Computed values

* MnVF₄ (space group Cmmm): r2SCAN+U volume 13 Å³/atom
* Sn₃GeTe₄ (space group R3m), negative charge carriers (e⁻): r2SCAN + SOC (remark: The undoped crystal's own electrons and holes change the coefficient by 10 μV/K or more up to 10¹⁸ per cm³ at 300 K, up to 10¹⁹ at 600 K and up to 10²⁰ at 900 K, and the second set's often at heavier doping and lower temperature too. Those values, of which some even have their sign reversed, hang on the gap, and on giving electrons and holes the same relaxation time. r2SCAN usually makes a gap too narrow. HSE06 gives these bands a gap of 0.17 eV) Seebeck coefficient at 900 K (doping 1e+18 per cm³) 96 μV/K, Seebeck coefficient at 900 K (doping 1e+19 per cm³) 7 μV/K, Seebeck coefficient at 900 K (doping 1e+20 per cm³) -222 μV/K, Seebeck coefficient at 900 K (doping 1e+21 per cm³) -147 μV/K
* Cu₂ZrSeS₂ (space group C2/m): r2SCAN + SOC (remark: The undoped crystal's own electrons and holes change the coefficient by 10 μV/K or more up to 10¹⁸ per cm³ at 600 K and up to 10¹⁹ at 900 K, and the second set's often at heavier doping and lower temperature too. Those values hang on the gap, and on giving electrons and holes the same relaxation time. r2SCAN usually makes a gap too narrow. HSE06 gives these bands a gap of 1.23 eV) undoped conductivity over relaxation time (600 K) 0.0071 ×10¹⁸ per Ω m s, undoped conductivity over relaxation time (900 K) 0.12 ×10¹⁸ per Ω m s
* InGa₃N₄ (space group Cm): r2SCAN meta-GGA mean linear thermal expansion at 300 K 4.0 ppm/K, mean linear thermal expansion from 300 to 1000 K 5.5 ppm/K, fully quasi harmonic thermal expansion at 300 K 4.1 ppm/K, mean Gruneisen parameter at 300 K 0.85, thermal pressure at 300 K 2.1 MPa/K, zero point swelling 0.67 % of volume
* Be₂Ge₂AsP₃ (space group C2), temperature: 600 K: r2SCAN meta-GGA median free path (heat carriers) 200 nm, median speed (heat carriers) 3.4 km/s, median lifetime (heat carriers) 50 ps
* Ga₄BiAs₃ (space group Amm2), negative charge carriers (e⁻): r2SCAN + SOC (remark: The undoped crystal's own electrons and holes change the coefficient by 10 μV/K or more up to 10¹⁹ per cm³ at 300 K, up to 10¹⁹ at 600 K and up to 10²⁰ at 900 K, and the second set's often at heavier doping and lower temperature too. Those values hang on the overlap, and on giving electrons and holes the same relaxation time. r2SCAN can close a real gap. HSE06 gives these bands a gap of 0.04 eV) Seebeck coefficient at 300 K (doping 1e+18 per cm³) -3 μV/K, Seebeck coefficient at 300 K (doping 1e+19 per cm³) -63 μV/K, Seebeck coefficient at 300 K (doping 1e+20 per cm³) -66 μV/K
* SrSe₃ (space group P4̄2₁m): r2SCAN meta-GGA refractive indices for light polarised (across c) 2.838, refractive indices for light polarised (along c) 2.816
* CdZn₃Se₄ (space group P4̄3m), negative charge carriers (e⁻): r2SCAN + SOC Seebeck coefficient at 600 K (doping 1e+18 per cm³) -316 μV/K, Seebeck coefficient at 600 K (doping 1e+19 per cm³) -140 μV/K, Seebeck coefficient at 600 K (doping 1e+20 per cm³) -43 μV/K